* Ag1 Ga1 Mg1 Pt1 (F-43m): HISS calculated band gap 0.0 eV
* C1 N5 Nb4 V2 (P3m1), N-site As (site 4 of 5), 1 in 20: DFT (r2SCAN) density of states within about 0.4 eV of the Fermi level 0.368 states/eV per atom
* Cd1 O8 Zn7 (Pmm2), neutral O vacancy (site 2 of 5), 32-atom cell, from the pure elements: DFT (r2SCAN) formation energy 4.2 eV
* YSc2InN4 (Cmmm), neutral O interstitial, 32-atom cell: DD-RSH-CAM calculated widest gap near the Fermi level 2.249 eV, calculated gap between filled and empty levels 2.249 eV